Calculated properties

Within r2SCAN, neutral nickel on the silicon site in CoNiSi4 (P4/mmm) (24 atoms per supercell, pure elements as reference) (remark: doubtful: it includes the strain energy of another functional's geometry) is found to have a formation energy of 1.16 eV. A neutral sulfur monovacancy (site 2 of 4) in AgAs4Cu3S4 (Pm) (24 atoms per supercell, pure elements as reference) was studied in BLYP (remark: doubtful: it includes the strain energy of another functional's geometry), where its formation energy equals 1.50 eV. Within PBE, a neutral magnesium monovacancy (next to 4 Te) in ordered Mg0.4Hg0.6S0.2Te0.8 (Cm) (30 atoms per supercell, pure elements as reference) is found to have a formation energy of 3.10 eV. A neutral aluminum monovacancy in Al2Rh (P4/mmm) (supercell of 24 atoms, under aluminum-rich conditions) was studied in LDA (remark: doubtful: it includes the strain energy of another functional's geometry), where its formation energy equals 1.96 eV.